Calculated properties

compound & symmetry & method & bulk modulus K [GPa] \\
\hline
Ba2SrMgSi2 & Pmc21 & r2SCAN & 32 \\
Sc2TaCo3 & P4/mmm & MACE-MPA-0 (machine-learned potential) & 133 \\
InSbTe2 & P21/m & r2SCAN+rVV10 & 35 \\
Mg6ZnHgSe6Te2 & Cm & PET-OMAD-S (machine-learned potential) & 44 \\
CaYIr & F-43m & PET-MAD-S 1.6+D3(BJ) (machine-learned potential) & 68 \\
IrAlO4 & I41md & MACE-MPA-0 (machine-learned potential) & 185 \\
Mg2Rh5AlB2 & P4/mbm & HSE06 & 202 \\
CaVAs2O8 & C2/m & PBEsol & 65 \\
Hf5In3 & P4/mmm & MACE-MPA-0 (machine-learned potential) & 95 \\
Ir2Co4Pt & Imm2 & PBEsol & 274 \\
Fe5Ga2Si & I4/mmm & SevenNet-0 (machine-learned potential) & 164 \\
Sr2Ca2Pt2Pd & R3m & PET-OMat-S (machine-learned potential) & 45 \\
BaHfAs2 & C2/m & PET-OMat-S (machine-learned potential) & 65 \\
Mn6BSiGe & P-6 & MACE-MPA-0 (machine-learned potential) & 136 \\
ZrTiSeTe3 & Pm & rVV10 & 31 \\
IrCo9 & P-6m2 & SevenNet-0 (machine-learned potential) & 197 \\
Sc6ZnSe5 & C2/m & PBEsol & 85 \\
Sc2RuNi & P4/mmm & PBEsol & 136 \\
Ba3InO & Pm-3m & MACE-MPA-0 (machine-learned potential) & 32 \\
Mg2PtPd3 & Cmmm & PET-OMAD-S (machine-learned potential) & 137 \\
ScTiCo4Ga6 & Amm2 & PBEsol & 136 \\
ordered SrTe0.25S0.75 & Pm-3m & PBEsol & 47 \\
ZnNbF6 & P312 & PBEsol & 48 \\
TaTiNb22 & C2/m & PBEsol & 180 \\
YZn2Ga2 & I4/mmm & PBEsol & 88 \\
Hf2Zr2VN5 & C2/m & PBEsol & 265 \\
SrCaMg8Ge6 & I4/mmm & PET-OMAD-S (machine-learned potential) & 48 \\
PdNiCu4 & P4/mmm & PBEsol & 184 \\
HfZr2Fe9 & R-3m & PET-OMat-S (machine-learned potential) & 124 \\
Co2Ni5Pd & Pm & MACE-MPA-0 (machine-learned potential) & 205 \\
BrI & Cmcm & vdW-DF & 7 \\
Rh2Zn4GeSi & P-6m2 & PET-OMat-S (machine-learned potential) & 125 \\